Computed values

pristine (0001) facet of α-phase Al₂O₃, surface Al atom (bonded to 3 O, and to F of the adsorbate; 0.2 Å above the adsorbate-free surface's top heavy atom) beside intact adsorbed hexafluorobutadiene, coverage 0.73 per nm² / HSE06 ΔSCF on r2SCAN+rVV10 geometries (remark: its lab check passed, but had no case like this; its calibration, in a metal, may not carry over) / Al 2p3/2 core-level binding energy (CLBE, from the surface's pre-adsorption vacuum level, aligned to one measured peak) 78.98 eV